Computed values

Formula  Case  Functional  Remark  Core-level Zn 2p3/2 binding-energy shift (relative to the substrate's own line) [eV]
bare zinc-blende ZnS(110)  surface Zn atom (bonded to 3 S, and to O of the adsorbate; 0.3 Å below the adsorbate-free surface's top heavy atom) beside intact adsorbed acetic acid, coverage 0.82 per nm²  PBEsol ΔSCF on r2SCAN+rVV10 geometries  its lab check passed, but had no case like this  -0.18